DFT-PBE run on monoclinic PdTi3Ge2Si2 (space group Pm) finished: mean distance between the titanium site and the 10 closest atoms = 2.814 Å